Calculations on zirconium on an aluminum site at an antiphase domain boundary lying on (112) in RuAl (Pm-3m, No. 221) (displacement vector 1/2[11-1], after lateral displacement from the ideal structure) with RPBE on r2SCAN geometries (remark: not checked against measurements) yield a segregation energy (on the site nearest the fault plane, negative if bound) of 0.157 eV.
Calculations on a Zn atom (with a share of the trapped electrons; neighbours O at 1.98, 2.04 and 2.08 Å; nearest metal Zn at 2.71 Å; 1.64 Å from the defect) at an O vacancy (charge 0; the missing O was bonded to 1 In and 2 Zn; nearest metals Zn at 1.6 Å, Zn at 1.7 Å, In at 1.9 Å, Zn at 3.0 Å and Zn at 3.0 Å) in a-In–Ga–Zn–O with cation ratio In:Ga:Zn = 1:3:6 with r2SCAN ΔSCF (remark: not checked against measurements; a learned potential made the glass) yield a core-level Zn 2p binding-energy shift (relative to its element's mean in the defect-free film) of 0.32 eV.